Calculated properties

PBEsol run on zinc-blende ZnS [F-43m], Br_S defect, on 1 of 16 sublattice sites finished: calculated max. energy gap near EF = 1.946 eV, calculated energy gap between occupied and unoccupied states = 0.000 eV [expt.: undoped ZnS (sphalerite, F-43m): band gap 3.7 eV (0 K)]
SCAN run on delta′-NbN [P63/mmc], neutral V_N defect, 36-atom supercell, N-rich conditions (remark: doubtful: it includes the strain energy of another functional's geometry) finished: formation energy = 2.89 eV
HSE06 run on rhombohedral MgPbSSe(11-20) [R3m], slab thickness = 8.1 Å finished: IP = 5.71 eV
r2SCAN run on cubic ThNi2 [Fd-3m], neutral V_Th defect, supercell of 24 atoms finished: mean radial displacement of the defect's first coordination shell (positive outward) = -0.089 Å, largest displacement magnitude among host-lattice atoms = 0.631 Å
PBE+D3(BJ) run on 4H-SnSe2 [P63mc], isolated sheet, 2L finished: average nearest-neighbor distance = 2.730 Å, thickness excluding van der Waals radii = 9.212 Å, mean spacing of neighbouring layers = 6.014 Å
r2SCAN run on orthorhombic ZrTiN2(010) [Pmmn], slab thickness = 4.4 Å finished: density of electronic states g(E) within roughly 0.2 eV on either side of the Fermi level = 0.480 states/eV per atom
PBE run on tetragonal RuCuAl2 [P4/mmm] (remark: doubtful: it includes the strain energy of another functional's geometry) finished: E_form = -0.49 eV atom⁻¹
PBEsol run on trigonal CoPtNi [P3m1] finished: bulk modulus B = 247 GPa
LDA run on trigonal W4S3Se5 [P3m1], Bi_Se defect (site 3 of 5), on 1 of 15 sublattice sites (remark: doubtful) finished: net spin magnetisation per cell = 0.356 μ_B, maximum local spin moment = 0.114 μ_B
PBE run on TiSi2, (001) slab, approximately 11 Å thick, with Zr on the outermost Ti sites finished: work function Φ = 3.33 eV
HSE06@PBE run on monoclinic In4Se3S [Cm], isolated sheet, 2L finished: calculated electronic band gap = 1.81 eV
PBEsol run on ZrTe [P-6m2], neutral Zr vacancy, 36-atom cell finished: density of electronic states g(E) within roughly 0.4 eV on either side of the Fermi level = 0.428 states/eV per atom
PBE+D3(BJ) run on hexagonal MoSSe [P-6m2], Bi_Mo defect (next to 6 S), on 1 of 8 sublattice sites finished: a-axis lattice constant = 3.324 Å, c = 12.17 Å, average distance from the dopant site to its 6 nearest neighbors = 2.643 Å, ΔV/V (per-atom volumes) = 5.257 %
PBEsol run on trigonal BeZn2S3 [P3m1], In_Zn defect (site 2 of 2), dopant: In, 25% (remark: doubtful: the moment doesn't fit the electron count, so bands are partly filled on this k-mesh) finished: calculated max. energy gap near EF = 0.578 eV, calculated energy gap between occupied and unoccupied states = 0.000 eV
PBEsol run on monoclinic Pt2Ni2Pd [Cm] finished: density of electronic states g(E) within roughly 0.4 eV on either side of the Fermi level = 1.491 states/eV per atom, spin polarisation in the vicinity of the Fermi level = -36.31 %, maximum local spin moment = 0.742 μ_B, mixing enthalpy with respect to C2/m Pt2Ni3 and C2/m Pt2Pd3 = 21.70 meV/atom
PBEsol run on Na3As-type Na3Sb(0001), slab thickness = 9.5 Å finished: IP = 2.85 eV [expt.: Na3Sb (P63/mmc): ionisation energy 3.1 eV (film, effective photoemission threshold of photocathode)]